Simulation summary

At the r²SCAN+rVV10 level, an unsupported 4-cation-layer Hf0.5Zr0.5O2 (101) slab cleaved from the tetragonal P42/nmc phase (clean slab, Hf and Zr on alternating planes, indexed to a 3.6 × 3.6 × 5.2 Å bulk cell) (remark: not checked against measurements) shows a ⟨d_bond⟩ in cation layer 1 from the higher-E_vac face of 2.159 Å, a ⟨d_bond⟩ in cation layer 2 from the higher-E_vac face of 2.158 Å, a ⟨d_bond⟩ in cation layer 3 from the higher-E_vac face of 2.159 Å and a ⟨d_bond⟩ in cation layer 4 from the higher-E_vac face of 2.159 Å. At the RPBE + defect scattering theory level, the point defect Se_Ir in cubic iridium (Ir) in Fm-3m shows a dρ_0/dc (c → 0) of 5.09 μΩ cm per at.%. According to rev-vdW-DF2, H loss from cyclo[C(CHCH)CHCHCHCH]* to the surface, giving cyclo[C(CCH)CHCHCHCH]* + H*, on Mo(110) (remark: this method missed its lab check) has an activation energy from the adsorbed reactant of 0.58 eV. According to LC-ωPBE-D3(BJ)/SMD//B3LYP-D4 with no outer waters, the aqueous conversion of [Cu(NO2)(H2O)5]⁺ (octahedral, doublet, ligand bound by 1 N) to [Cu(NO2)(H2O)4]⁺ (square pyramidal, doublet, ligand bound by 1 N) (balanced by liquid water; ligand, in any protonation state: nitrite) (remark: not checked against measurements) has a ΔG⦵ at 25 °C of -5.9 kJ/mol. At the r2SCAN level, a Ga atom (bonded to 4 O; 2.80 Å from the defect) at interstitial H (charge -1; as a hydroxyl; nearest metals In at 2.6 Å, In at 2.6 Å, In at 2.7 Å, Ga at 2.8 Å and In at 2.8 Å) in amorphous mixed oxide of indium, gallium and zinc in the atomic proportions 2:2:1 (remark: not checked against measurements; a learned potential made the glass; it may ionize in a larger cell; metals trap two of the electrons, and in HSE06 such forms are almost never as stable as charge +1; without the cell's charged background, about 0.2 eV higher per unit of positive charge; with the core hole its sign may differ) shows an initial-state Ga 1s core-level shift (CLS) from the mean Ga binding energy in the defect-free film of 0.29 eV and a Ga 1s BE shift (initial state only, same atom, defective minus pristine) of -0.17 eV. At the ωB97X-D3(BJ) level, the TS of the silylation SiH3N(CH3)2(g) + SiH2Cl2(g) → CH3N(CH3)SiH2SiHCl2(g) + H2(g) (S = 0 pathway) shows a H–H distance of the bond being formed of 1.02 Å and a Mayer bond order (MBO) of the H–H bond being formed of 0.39. According to r²SCAN+rVV10, the band of the wag of CH2 bonded to C and N (2 modes per cell) at the reacting site after the step N-H* + Hf(NEtMe)4 → N-Hf(NEtMe)3* + HNEtMe on (NH2 + H)/AlN(10-10) at full coverage (one NH2 atop each surface Al, one H atop each surface N) (0.9 nm² surface cell) (remark: noisy force constants; the product may have lower forms) has a fraction of the band's vibrational character from the assigned motion of 71 %. At the ωB97M-V/SMD//B3LYP-D4 level, OH⁻-mediated W–O bond scission in the WO3 model cluster WO2(OH)-OWO2OH in water (1 further explicit water, etchant at 1 mol/L, hydrolysis) (remark: this method missed its lab check; the metal has fewer neighbors than in many solids, so may react far more easily than its film; the metal may hold too few waters; with so few waters the separated reactants lie too high, so the etchant seems too reactive; ωB97M-V's barriers on metals are below measured ones; forms with a further bridge, which can be much lower, were left out) shows a gas-phase electronic contribution to the activation free energy at 25 °C of -27.8 kJ/mol, an implicit solvation term in ΔG‡ (25 °C) of 40.0 kJ/mol, a vibrational zero-point term in the activation Gibbs energy at T = 25 °C of -7.5 kJ/mol, a finite-temperature enthalpy correction to the Gibbs free energy barrier (without ZPVE) at 25 °C of -0.5 kJ/mol and an entropy correction (-TΔS) to the Gibbs activation energy at 25 °C of 1.6 kJ/mol.